Simulation summary

Compound	Space group	Theory	Result
Sn3SiGe4	R3m, No. 160	vdW-DF-cx	DOS near E_F (about ±0.2 eV) 0.135 states/eV per atom
Rh2PdAuNi4Ge4	I4mm	DFT-r2SCAN	min. optical phonon freq. at Γ (imag. as negative) 65.27 cm^-1